DFT (PBEsol) predicts that Sr3SSe2 (P-3m1) (+0.5% uniaxial strain along [1-100]) has an energy relative to the unstrained cell of 0.149 meV/atom and a uniaxial stress, positive in tension of 0.334 GPa.